Computed values

According to binary-encounter-Bethe (BEB) theory on G0W0 levels//ωB97X-D3(BJ), gaseous SnCpCl3 (name: trichloro(cyclopentadienyl)tin) (remark: this method missed its lab check) has a maximum total ionisation cross section by electron impact of 25.3 Å².